Relaxed structures from a DFT study of La substituting for Hf at the (-111) twin boundary in monoclinic HfO2

They can include metastable forms and reference structures, such as a clean host or a free molecule. Learned potentials proposed many of the starting structures, and made any amorphous part.

A periodic cell (Hf119LaO240, charge -1), relaxed in r2SCAN:
360
Lattice="10.2331 -6.5272 0 9.9524 6.5272 0 3.0351 1.2752 31.4417" pbc="T T T"
O 1.646 0.69 0.02
O 8.379 0.695 0.015
O 15.111 0.683 0.015
O 10.012 -2.755 0.241
O 6.521 3.779 0.241
O 13.236 3.769 0.25
O 6.274 -0.595 0.44
O 13.001 -0.596 0.431
O 9.49 5.927 0.433
Hf 9.948 -4.963 0.509
Hf 6.442 1.569 0.504
Hf 13.174 1.562 0.511
Hf 8.288 -1.398 0.701
Hf 15.009 -1.403 0.721
Hf 11.502 5.127 0.717
Hf 5.077 -2.105 1.103
Hf 11.793 -2.089 1.106
Hf 8.29 4.441 1.133
O 7.003 -2.968 1.196
O 13.715 -2.956 1.209
Hf 3.263 1.53 1.235
Hf 9.995 1.529 1.231
Hf 16.722 1.519 1.232
O 10.216 3.571 1.214
O 3.483 -0.637 1.549
O 10.22 -0.627 1.53
O 16.936 -0.639 1.56
O 11.511 -4.102 1.805
O 8.017 2.419 1.811
O 14.746 2.402 1.803
O 8.737 -4.941 2.129
O 5.228 1.626 2.111
O 11.965 1.596 2.13
O 8.03 -0.942 2.741
O 14.728 -0.939 2.77
O 11.214 5.593 2.761
O 5.252 -1.831 3.121
O 11.953 -1.768 3.139
O 8.457 4.755 3.162
O 3.015 1.328 3.385
O 9.774 1.326 3.388
O 16.487 1.305 3.39
Hf 3.211 -0.876 3.663
Hf 9.973 -0.861 3.674
Hf 16.668 -0.868 3.696
O 9.775 -2.91 3.776
O 6.287 3.621 3.762
O 13.009 3.614 3.783
Hf 11.721 -3.815 3.966
Hf 8.228 2.703 3.973
Hf 14.964 2.703 3.963
Hf 8.491 -4.474 4.129
Hf 4.98 2.076 4.123
Hf 11.717 2.065 4.138
O 10.442 -5.353 4.327
Hf 6.793 -0.868 4.338
O 6.946 1.181 4.321
O 13.669 1.179 4.318
Hf 13.473 -0.859 4.386
Hf 9.975 5.668 4.391
O 6.98 -3.084 4.666
O 13.665 -3.042 4.668
O 4.797 0.02 4.696
O 10.194 3.475 4.705
O 11.5 0.036 4.896
O 18.204 0.034 4.9
O 8.745 -0.694 5.243
O 15.395 -0.771 5.284
O 11.902 5.741 5.283
O 11.481 -3.285 5.939
O 7.997 3.173 5.958
O 14.741 3.224 5.956
O 8.71 -4.187 6.323
O 11.95 2.333 6.315
O 5.191 2.49 6.26
O 6.709 -1.192 6.441
O 13.228 -1.082 6.538
O 9.7 5.459 6.534
Hf 6.751 -3.278 6.845
Hf 13.439 -3.274 6.837
O 2.834 1.27 6.921
Hf 9.927 3.246 6.866
O 9.79 1.218 6.967
O 16.474 1.204 6.955
La 4.989 0.211 7.109
Hf 11.721 0.322 7.105
Hf 18.413 0.328 7.111
Hf 15.19 -0.361 7.299
Hf 8.506 -0.339 7.293
Hf 11.614 6.191 7.301
O 17.129 -1.232 7.435
O 10.426 -1.22 7.452
Hf 10.226 -3.266 7.554
O 3.447 -1.33 7.606
Hf 13.419 3.219 7.551
Hf 6.701 3.251 7.554
O 10.405 -5.445 7.879
O 13.683 1.047 7.864
O 7.097 1.123 7.923
O 8.264 -2.374 8.097
O 14.945 -2.353 8.112
O 11.326 4.104 8.131
O 8.643 3.393 8.445
O 15.389 3.384 8.42
O 12.155 -3.155 8.452
O 18.215 0.749 9.122
O 11.516 0.757 9.115
O 4.802 0.904 9.281
O 8.726 -0.063 9.528
O 1.937 -0.019 9.518
O 15.424 -0.04 9.504
O 9.985 -3.483 9.72
O 13.211 3.03 9.702
O 6.484 3.065 9.731
O 6.509 -1.17 10.049
Hf 13.437 0.845 10.018
Hf 20.153 0.863 10.024
O 13.244 -1.178 10.104
Hf 6.711 0.87 10.056
O 9.73 5.36 10.117
Hf 11.684 4.463 10.24
Hf 8.475 -2.067 10.262
Hf 15.192 -2.071 10.275
Hf 11.955 -2.711 10.444
Hf 8.448 3.827 10.435
Hf 15.176 3.826 10.419
O 10.393 2.904 10.612
O 17.115 2.911 10.594
O 13.888 -3.601 10.677
Hf 10.243 0.863 10.71
Hf 16.957 0.864 10.713
Hf 3.5 0.868 10.754
O 10.43 -1.328 11.014
O 17.147 -1.312 11.014
O 13.638 5.207 10.993
O 14.954 1.776 11.242
O 11.716 -4.745 11.268
O 8.233 1.781 11.256
O 12.182 0.936 11.632
O 18.892 0.952 11.634
O 5.475 0.903 11.711
O 8.216 -1.589 12.265
O 14.953 -1.586 12.28
O 11.448 4.919 12.265
O 12.162 -2.414 12.61
O 8.663 4.109 12.596
O 15.391 4.11 12.577
O 9.976 0.634 12.843
O 16.696 0.64 12.85
O 3.234 0.632 12.877
O 9.959 -3.566 13.188
Hf 10.19 -1.524 13.167
Hf 16.916 -1.527 13.171
O 6.465 2.96 13.201
O 13.192 2.958 13.183
Hf 13.41 4.999 13.159
Hf 11.887 -4.429 13.3
Hf 8.387 2.089 13.288
Hf 15.116 2.093 13.276
Hf 5.172 1.395 13.704
Hf 11.903 1.402 13.679
Hf 18.626 1.402 13.68
Hf 7.011 -1.562 13.887
Hf 13.738 -1.563 13.892
Hf 10.235 4.963 13.882
O 7.201 0.602 14.009
O 13.913 0.601 13.963
O 20.636 0.596 13.961
O 13.678 -3.768 14.157
O 10.164 2.752 14.155
O 16.891 2.761 14.151
O 5.08 -0.699 14.384
O 11.805 -0.682 14.384
O 18.53 -0.687 14.38
O 8.92 -1.324 14.739
O 15.647 -1.312 14.747
O 12.144 5.207 14.736
O 12.054 2.245 15.544
O 18.778 2.244 15.545
O 5.327 2.26 15.563
O 11.584 -3.288 15.753
O 14.811 3.248 15.77
O 8.085 3.259 15.78
O 6.954 -1.921 16.087
O 13.679 -1.92 16.089
O 10.181 4.607 16.083
O 3.533 0.379 16.206
O 10.258 0.377 16.212
O 16.989 0.376 16.216
Hf 13.615 -4.073 16.368
Hf 10.108 2.452 16.363
Hf 16.835 2.45 16.363
Hf 5.003 -1.116 16.528
Hf 11.729 -1.112 16.527
Hf 18.46 -1.117 16.527
Hf 8.426 -0.527 16.73
Hf 15.158 -0.529 16.736
Hf 11.655 5.999 16.73
O 19.896 0.335 16.946
Hf 10.15 -4.125 17.019
O 6.433 0.336 16.958
O 13.163 0.336 16.951
Hf 6.649 2.406 17.032
Hf 13.374 2.403 17.022
O 9.873 -1.939 17.32
O 16.6 -1.937 17.329
O 13.097 4.59 17.323
O 12.066 -5.015 17.566
O 8.561 1.51 17.566
O 15.287 1.51 17.566
O 4.606 2.557 17.973
O 11.337 2.554 17.963
O 18.065 2.552 17.964
O 12.074 -1.701 18.501
O 8.57 4.831 18.504
O 15.298 4.826 18.504
O 8.143 -0.842 18.879
O 14.87 -0.84 18.884
O 11.367 5.686 18.879
O 10.339 -3.923 19.182
O 6.837 2.606 19.191
O 13.563 2.605 19.185
Hf 10.115 -1.737 19.45
Hf 16.843 -1.734 19.456
O 3.595 0.312 19.506
O 10.325 0.312 19.505
O 17.051 0.313 19.507
Hf 13.339 4.792 19.453
Hf 11.856 -5.338 19.695
Hf 8.353 1.188 19.696
Hf 15.079 1.19 19.697
Hf 4.862 1.87 19.893
Hf 11.591 1.87 19.889
Hf 18.319 1.87 19.889
O 13.132 -3.793 20.111
Hf 6.622 -1.755 20.105
Hf 13.349 -1.756 20.105
O 9.629 2.734 20.106
O 16.357 2.734 20.107
Hf 9.846 4.773 20.105
O 6.385 0.427 20.425
O 13.113 0.429 20.425
O 19.842 0.429 20.425
O 8.602 -2.637 20.661
O 15.33 -2.637 20.664
O 11.826 3.89 20.661
O 11.41 -1.804 21.019
O 18.141 -1.803 21.021
O 14.635 4.724 21.02
O 8.573 0.691 21.681
O 15.301 0.691 21.681
O 11.797 7.217 21.681
O 4.642 1.559 22.06
O 11.37 1.56 22.058
O 18.099 1.559 22.058
O 6.861 -1.544 22.272
O 13.589 -1.544 22.272
O 10.085 4.983 22.272
O 10.327 -3.842 22.645
Hf 6.626 0.643 22.573
Hf 13.355 0.643 22.573
Hf 20.083 0.643 22.573
O 6.822 2.686 22.646
O 13.551 2.686 22.645
Hf 8.37 -2.95 22.836
Hf 15.097 -2.949 22.838
Hf 11.593 3.578 22.836
Hf 11.624 -2.3 23.001
Hf 8.119 4.227 23.003
Hf 14.848 4.227 23.002
O 9.666 -1.409 23.194
O 16.395 -1.409 23.195
O 12.89 5.118 23.195
Hf 3.133 0.634 23.267
Hf 9.862 0.634 23.266
Hf 16.591 0.634 23.266
O 13.132 -3.706 23.569
O 9.627 2.821 23.568
O 16.357 2.821 23.569
O 5.118 -0.282 23.783
O 11.846 -0.282 23.781
O 18.575 -0.282 23.783
O 7.916 0.586 24.159
O 14.645 0.586 24.159
O 21.372 0.586 24.159
O 15.31 -3.446 24.821
O 11.805 3.081 24.819
O 18.534 3.081 24.82
O 11.391 -2.612 25.178
O 7.887 3.915 25.179
O 14.616 3.914 25.179
O 3.375 0.849 25.416
O 10.104 0.849 25.415
O 16.833 0.848 25.415
Hf 13.371 -3.494 25.734
O 6.859 -1.457 25.734
O 13.589 -1.457 25.733
Hf 9.867 3.032 25.734
Hf 16.596 3.032 25.734
O 10.084 5.07 25.736
Hf 11.626 -0.592 25.948
Hf 14.85 5.934 25.95
Hf 18.355 -0.593 25.951
Hf 8.136 0.089 26.143
Hf 14.867 0.088 26.143
Hf 11.361 6.616 26.143
O 6.164 0.965 26.334
O 12.895 0.964 26.333
O 19.622 0.965 26.334
Hf 9.878 -3.514 26.387
Hf 6.373 3.014 26.387
Hf 13.103 3.011 26.385
O 9.652 -1.327 26.654
O 16.383 -1.327 26.656
O 12.877 5.199 26.654
O 11.85 -4.408 26.959
O 8.345 2.118 26.959
O 15.076 2.117 26.959
O 14.646 -3.55 27.339
O 11.143 2.973 27.335
O 17.872 2.977 27.338
O 11.881 -1.275 27.872
O 18.609 -1.274 27.877
O 15.104 5.252 27.876
O 7.926 -0.235 28.274
O 14.659 -0.234 28.275
O 11.155 6.295 28.275
O 10.119 -3.307 28.518
O 6.615 3.217 28.517
O 13.347 3.214 28.513
Hf 9.839 -1.125 28.814
Hf 16.574 -1.125 28.819
Hf 13.068 5.401 28.815
O 3.324 0.943 28.892
O 10.049 0.943 28.894
O 16.782 0.942 28.891
Hf 8.057 1.805 29.106
Hf 14.789 1.806 29.106
Hf 21.516 1.806 29.105
Hf 4.757 2.393 29.313
Hf 11.487 2.396 29.31
Hf 18.216 2.392 29.312
Hf 13.11 -1.173 29.471
Hf 9.608 5.355 29.476
Hf 16.331 5.354 29.479
O 6.225 0.901 29.627
O 12.959 0.901 29.629
O 19.685 0.902 29.619
O 13.039 -3.327 29.754
O 9.531 3.2 29.753
O 16.266 3.199 29.754
O 8.407 -1.963 30.084
O 15.136 -1.968 30.078
O 11.632 4.542 30.057
O 11.165 -0.969 30.285
O 17.894 -0.968 30.298
O 14.386 5.559 30.295
O 7.568 2.587 31.097
O 14.301 2.598 31.099
O 21.028 2.585 31.1

A periodic cell (Hf119LaO240, charge -1), relaxed in r2SCAN:
360
Lattice="10.2331 -6.5272 0 9.9524 6.5272 0 3.0351 1.2752 31.4417" pbc="T T T"
O 1.649 0.688 0.02
O 8.375 0.683 0.016
O 15.099 0.699 0.016
O 10.017 -2.751 0.244
O 6.502 3.769 0.242
O 13.242 3.767 0.249
O 6.266 -0.6 0.437
O 12.979 -0.601 0.391
O 9.496 5.932 0.439
Hf 9.945 -4.963 0.517
Hf 6.441 1.563 0.508
Hf 13.169 1.563 0.513
Hf 8.277 -1.401 0.721
Hf 15.007 -1.395 0.695
Hf 11.506 5.126 0.72
Hf 5.064 -2.092 1.125
Hf 11.793 -2.088 1.113
Hf 8.292 4.43 1.101
O 6.987 -2.957 1.217
O 13.714 -2.959 1.199
Hf 3.263 1.528 1.229
Hf 9.989 1.525 1.233
Hf 16.722 1.529 1.241
O 10.22 3.566 1.212
O 16.945 -0.631 1.523
O 3.483 -0.639 1.55
O 10.203 -0.633 1.557
O 11.517 -4.108 1.804
O 8.017 2.415 1.79
O 14.741 2.418 1.824
O 8.732 -4.918 2.135
O 5.226 1.587 2.12
O 11.963 1.59 2.136
O 14.705 -0.903 2.689
O 7.997 -0.935 2.769
O 11.239 5.576 2.767
O 11.946 -1.78 3.144
O 8.464 4.746 3.133
O 5.226 -1.775 3.159
O 3.033 1.313 3.386
O 9.749 1.329 3.386
O 16.494 1.321 3.408
Hf 16.679 -0.867 3.646
Hf 3.222 -0.863 3.687
Hf 9.936 -0.862 3.691
O 6.292 3.602 3.724
O 9.786 -2.903 3.789
O 13.017 3.617 3.807
Hf 11.732 -3.826 3.965
Hf 8.224 2.711 3.956
Hf 14.956 2.702 3.982
Hf 4.987 2.072 4.125
Hf 11.704 2.067 4.138
Hf 8.495 -4.462 4.16
O 10.449 -5.359 4.283
Hf 13.468 -0.869 4.345
O 6.936 1.179 4.296
Hf 6.743 -0.845 4.383
O 13.67 1.171 4.351
Hf 9.979 5.665 4.376
O 13.695 -3.064 4.67
O 6.969 -3.029 4.698
O 10.194 3.484 4.68
O 4.755 0.041 4.896
O 18.242 0.02 4.883
O 11.453 0.064 4.873
O 15.378 -0.903 5.12
O 8.663 -0.756 5.285
O 11.917 5.779 5.279
O 8.024 3.155 5.948
O 11.537 -3.392 5.955
O 14.743 3.143 5.981
O 8.853 -4.103 6.269
O 5.235 2.354 6.288
O 11.915 2.374 6.304
O 13.083 -1.122 6.478
O 6.496 -1.046 6.536
O 9.774 5.446 6.522
Hf 13.479 -3.251 6.847
Hf 6.76 -3.218 6.85
O 16.733 1.331 6.795
Hf 9.953 3.266 6.847
O 9.754 1.22 6.949
O 3.051 1.232 6.966
Hf 11.674 0.339 7.107
Hf 18.518 0.337 7.1
Hf 4.989 0.361 7.101
Hf 1.766 -0.327 7.29
Hf 8.458 -0.321 7.295
La 15.19 -0.211 7.291
O 3.706 -1.203 7.446
O 10.389 -1.218 7.433
Hf 10.252 -3.245 7.535
O 17.345 -1.27 7.48
Hf 6.741 3.274 7.564
Hf 13.428 3.278 7.556
O 10.48 -5.459 7.866
O 6.952 1.083 7.863
O 13.47 1.193 7.96
O 14.989 -2.49 8.141
O 8.229 -2.333 8.085
O 11.469 4.187 8.078
O 12.182 -3.172 8.443
O 15.391 3.304 8.445
O 8.698 3.285 8.461
O 4.785 0.771 9.117
O 18.23 0.786 9.118
O 11.434 0.694 9.158
O 1.975 -0.034 9.5
O 8.679 -0.036 9.505
O 9.985 -3.474 9.696
O 15.382 -0.019 9.705
O 6.515 3.042 9.733
O 13.199 3.085 9.735
Hf 6.706 0.859 10.015
Hf 20.157 0.86 10.01
O 6.51 -1.179 10.083
O 13.234 -1.181 10.08
Hf 13.386 0.868 10.062
O 9.738 5.354 10.074
Hf 8.463 -2.065 10.263
Hf 15.2 -2.076 10.278
Hf 11.689 4.474 10.271
Hf 11.951 -2.702 10.428
Hf 8.458 3.815 10.435
Hf 15.168 3.824 10.437
O 13.892 -3.62 10.638
O 10.404 2.91 10.625
O 17.123 2.914 10.617
Hf 3.511 0.868 10.705
Hf 10.207 0.862 10.727
Hf 16.968 0.876 10.737
O 10.406 -1.326 11.013
O 17.165 -1.328 11.016
O 13.645 5.223 11.011
O 11.723 -4.754 11.239
O 8.226 1.769 11.262
O 14.928 1.831 11.279
O 5.452 0.939 11.631
O 18.918 0.935 11.64
O 12.15 0.942 11.66
O 8.215 -1.596 12.27
O 14.952 -1.626 12.29
O 11.443 4.942 12.272
O 12.163 -2.419 12.59
O 8.669 4.102 12.596
O 15.386 4.125 12.598
O 3.244 0.64 12.841
O 9.96 0.627 12.871
O 16.697 0.638 12.851
O 9.964 -3.57 13.186
Hf 10.185 -1.529 13.17
Hf 16.917 -1.53 13.166
O 6.465 2.956 13.191
O 13.177 2.968 13.204
Hf 13.41 5.009 13.168
Hf 11.89 -4.44 13.268
Hf 8.387 2.089 13.295
Hf 15.102 2.106 13.298
Hf 5.171 1.403 13.679
Hf 11.892 1.399 13.699
Hf 18.63 1.401 13.684
Hf 7.005 -1.562 13.889
Hf 13.737 -1.569 13.896
Hf 10.232 4.963 13.892
O 7.179 0.596 13.97
O 13.906 0.596 13.961
O 20.642 0.6 13.967
O 13.659 -3.779 14.159
O 10.168 2.755 14.16
O 16.897 2.759 14.151
O 5.069 -0.683 14.386
O 11.801 -0.695 14.386
O 18.534 -0.69 14.381
O 8.914 -1.322 14.743
O 15.647 -1.312 14.745
O 12.139 5.218 14.743
O 5.321 2.243 15.545
O 18.782 2.243 15.547
O 12.05 2.245 15.557
O 11.583 -3.268 15.784
O 8.079 3.244 15.764
O 14.808 3.238 15.758
O 6.949 -1.923 16.088
O 13.684 -1.924 16.089
O 10.176 4.603 16.088
O 3.53 0.373 16.223
O 10.257 0.375 16.213
O 16.99 0.375 16.215
Hf 13.607 -4.079 16.366
Hf 10.105 2.449 16.371
Hf 16.836 2.449 16.363
Hf 4.999 -1.116 16.53
Hf 11.728 -1.121 16.532
Hf 18.457 -1.118 16.529
Hf 8.426 -0.531 16.736
Hf 15.158 -0.53 16.736
Hf 11.651 5.997 16.737
O 13.166 0.333 16.948
O 19.891 0.333 16.95
Hf 10.148 -4.125 17.027
O 6.433 0.333 16.952
Hf 6.642 2.401 17.023
Hf 13.376 2.4 17.028
O 9.868 -1.939 17.329
O 16.601 -1.942 17.325
O 13.096 4.583 17.324
O 12.06 -5.019 17.566
O 8.556 1.509 17.567
O 15.289 1.511 17.567
O 4.606 2.55 17.964
O 11.334 2.55 17.97
O 18.063 2.551 17.966
O 12.072 -1.698 18.507
O 8.569 4.825 18.503
O 15.296 4.825 18.504
O 8.139 -0.842 18.883
O 14.87 -0.843 18.883
O 11.365 5.683 18.882
O 10.338 -3.924 19.188
O 6.832 2.603 19.185
O 13.563 2.602 19.188
Hf 10.113 -1.736 19.456
Hf 16.842 -1.738 19.454
O 3.593 0.31 19.507
O 10.321 0.311 19.508
O 17.051 0.31 19.507
Hf 13.337 4.789 19.455
Hf 11.854 -5.341 19.699
Hf 8.348 1.187 19.699
Hf 15.079 1.186 19.699
Hf 4.86 1.868 19.891
Hf 11.589 1.867 19.894
Hf 18.317 1.868 19.892
O 13.131 -3.795 20.106
Hf 6.619 -1.757 20.108
Hf 13.348 -1.757 20.108
O 9.626 2.732 20.109
O 16.356 2.732 20.108
Hf 9.844 4.769 20.108
O 6.382 0.427 20.427
O 13.112 0.426 20.427
O 19.84 0.426 20.426
O 8.6 -2.639 20.663
O 15.328 -2.64 20.662
O 11.824 3.888 20.664
O 11.41 -1.806 21.023
O 18.138 -1.806 21.021
O 14.633 4.721 21.021
O 8.571 0.688 21.682
O 15.3 0.689 21.682
O 11.795 7.216 21.682
O 4.64 1.557 22.059
O 11.369 1.557 22.06
O 18.097 1.557 22.059
O 6.859 -1.546 22.273
O 13.588 -1.546 22.273
O 10.083 4.981 22.273
O 10.325 -3.843 22.646
Hf 6.624 0.641 22.575
Hf 13.353 0.641 22.575
Hf 20.082 0.641 22.575
O 6.821 2.683 22.646
O 13.549 2.684 22.647
Hf 8.367 -2.952 22.839
Hf 15.096 -2.952 22.839
Hf 11.592 3.575 22.84
Hf 11.622 -2.303 23.005
Hf 8.118 4.224 23.004
Hf 14.846 4.225 23.005
O 9.664 -1.411 23.196
O 16.393 -1.411 23.195
O 12.888 5.117 23.196
Hf 3.132 0.632 23.269
Hf 9.861 0.632 23.269
Hf 16.589 0.632 23.268
O 13.13 -3.708 23.57
O 9.627 2.819 23.57
O 16.354 2.819 23.57
O 5.116 -0.284 23.783
O 11.845 -0.285 23.784
O 18.573 -0.284 23.782
O 7.914 0.584 24.16
O 14.642 0.584 24.16
O 21.371 0.585 24.16
O 15.308 -3.45 24.82
O 11.805 3.078 24.822
O 18.533 3.078 24.821
O 11.389 -2.615 25.18
O 7.886 3.912 25.178
O 14.613 3.912 25.18
O 3.373 0.846 25.417
O 10.103 0.846 25.416
O 16.83 0.848 25.416
Hf 13.37 -3.498 25.736
O 6.858 -1.459 25.734
O 13.586 -1.459 25.736
Hf 9.866 3.031 25.736
Hf 16.594 3.03 25.736
O 10.083 5.068 25.731
Hf 18.353 -0.595 25.949
Hf 11.625 -0.595 25.952
Hf 14.849 5.932 25.952
Hf 8.136 0.085 26.145
Hf 14.863 0.087 26.145
Hf 11.36 6.613 26.146
O 6.164 0.962 26.334
O 12.891 0.963 26.336
O 19.62 0.963 26.335
Hf 9.876 -3.517 26.389
Hf 6.372 3.009 26.386
Hf 13.101 3.011 26.391
O 9.652 -1.33 26.657
O 16.378 -1.331 26.651
O 12.876 5.198 26.659
O 11.849 -4.412 26.962
O 8.345 2.115 26.958
O 15.072 2.117 26.962
O 14.645 -3.557 27.337
O 11.141 2.975 27.34
O 17.87 2.976 27.337
O 11.878 -1.278 27.878
O 18.609 -1.282 27.868
O 15.103 5.25 27.878
O 7.928 -0.235 28.275
O 14.654 -0.235 28.276
O 11.149 6.29 28.276
O 10.118 -3.315 28.519
O 6.615 3.212 28.512
O 13.343 3.214 28.521
Hf 9.841 -1.128 28.82
Hf 16.567 -1.131 28.81
Hf 13.066 5.4 28.822
O 3.319 0.94 28.896
O 10.052 0.939 28.891
O 16.782 0.939 28.884
Hf 8.057 1.804 29.105
Hf 14.789 1.802 29.111
Hf 21.512 1.803 29.111
Hf 4.755 2.392 29.314
Hf 11.486 2.388 29.314
Hf 18.212 2.391 29.313
Hf 13.108 -1.177 29.478
Hf 9.601 5.348 29.473
Hf 16.333 5.352 29.478
O 6.226 0.899 29.626
O 12.957 0.898 29.63
O 19.682 0.896 29.636
O 13.033 -3.332 29.759
O 9.536 3.196 29.753
O 16.26 3.197 29.754
O 8.404 -1.974 30.07
O 15.13 -1.985 30.06
O 11.631 4.561 30.086
O 11.161 -0.97 30.298
O 17.888 -0.984 30.279
O 14.389 5.559 30.297
O 7.568 2.588 31.095
O 14.295 2.6 31.103
O 21.023 2.596 31.106
